Q: What does r2SCAN give for AlAs (space group F-43m) doped with Zn to 1.4×10²¹ cm⁻³ (6.25% substitution of Al) (periodically repeated neutral dopants, lattice constants fixed at the undoped r2SCAN values) (remark: the same calculation in HSE06 missed its lab check)?
A: The SOC correction to m*_opt for the undoped host with rigid bands filled to the same hole density is 22 %.

Q: What does r2SCAN give for the P-4m2 phase of InAlP2 in which beryllium substitutes for 12.5% of the aluminum atoms (1.4×10²¹ dopants per cm³) (neutral dopants arranged periodically in an ordered alloy, cell fixed to the undoped r2SCAN cell) (remark: the same calculation in HSE06 missed its lab check)?
A: The SOC correction to m*_opt for the undoped host with rigid bands filled to the same hole density is 4 %.

Task: estimate the r2SCAN result for BAs (space group F-43m) doped with Si to 2.3×10²¹ cm⁻³ (6.25% substitution of B) (periodically repeated neutral dopants, lattice constants fixed at the undoped r2SCAN values) (remark: the same calculation in HSE06 missed its lab check).
Answer: spin-orbit correction to the optical effective mass m*_opt in a rigid-band model of the pristine host at equal electron density 0.0 %

Q: What does r2SCAN give for Si3Ge in the P-4m2 structure with 6.25% substitution of Ge by Tl (7.5×10²⁰ cm⁻³) (neutral dopants arranged periodically in an ordered alloy, cell fixed to the undoped r2SCAN cell) (remark: the same calculation in HSE06 missed its lab check)?
A: The SOC correction to m*_opt for the undoped host with rigid bands filled to the same hole density is 5 %.

Task: estimate the r2SCAN result for InAlP2 in the P-4m2 structure with 3.12% substitution of In by Cd (3.4×10²⁰ cm⁻³) (neutral dopants arranged periodically in an ordered alloy, cell fixed to the undoped r2SCAN cell) (remark: the same calculation in HSE06 missed its lab check).
Answer: SOC correction to m*_opt for the undoped host with rigid bands filled to the same hole density 3 %

Task: estimate the r2SCAN result for Be-doped GaSb (F-43m, 2.7×10²⁰ cm⁻³, 1.56% of Ga sites substituted) (neutral dopants in a periodic supercell, undoped r2SCAN+rVV10 lattice parameters) (remark: the same calculation in HSE06 missed its lab check).
Answer: SOC correction to m*_opt for the undoped host with rigid bands filled to the same hole density 24 %

Task: estimate the r2SCAN result for MgZnO2 (Pmc2₁) with Zr replacing 3.12% of the Mg atoms, a dopant density of 6.6×10²⁰ cm⁻³ (neutral dopants arranged periodically in an ordered alloy, cell fixed to the undoped r2SCAN cell) (remark: the same calculation in HSE06 missed its lab check).
Answer: spin-orbit correction to the optical effective mass m*_opt in a rigid-band model of the pristine host at equal electron density 0.0 %

Q: What does r2SCAN give for Mg-doped AlAs (F-43m, 3.4×10²⁰ cm⁻³, 1.56% of Al sites substituted) (periodically repeated neutral dopants, lattice constants fixed at the undoped r2SCAN values) (remark: the same calculation in HSE06 missed its lab check)?
A: The SOC correction to m*_opt for the undoped host with rigid bands filled to the same hole density is 24 %.

Q: What does r2SCAN give for Ca-doped InAs (F-43m, 5.6×10²⁰ cm⁻³, 3.12% of In sites substituted) (neutral dopants in a periodic supercell, undoped r2SCAN+rVV10 lattice parameters) (remark: the same calculation in HSE06 missed its lab check)?
A: The SOC correction to m*_opt for the undoped host with rigid bands filled to the same hole density is 24 %.

Task: estimate the r2SCAN result for InAlP2 (P-4m2) with Be on 6.25% of the Al sites (6.8×10²⁰ cm⁻³) (ordered alloy, periodic array of neutral dopants, at the undoped r2SCAN lattice) (remark: the same calculation in HSE06 missed its lab check).
Answer: SOC correction to m*_opt for the undoped host with rigid bands filled to the same hole density 3 %

Task: estimate the r2SCAN result for GaAlAs2 in the P-4m2 structure with 3.12% substitution of Ga by Mg (3.4×10²⁰ cm⁻³) (neutral dopants arranged periodically in an ordered alloy, cell fixed to the undoped r2SCAN cell) (remark: the same calculation in HSE06 missed its lab check).
Answer: SOC correction to m*_opt for the undoped host with rigid bands filled to the same hole density 23 %

Task: estimate the r2SCAN on r2SCAN+rVV10 geometries result for Br-doped HfS2 (P3̅m1), 5.56% Br_S, 1.7×10²¹ cm⁻³ (periodically doped layered bulk, dopants neutral, r2SCAN+rVV10 cell kept as before doping) (remark: the same calculation in HSE06 missed its lab check).
Answer: spin-orbit correction to the optical effective mass m*_opt in a rigid-band model of the pristine host at equal electron density 0.0 %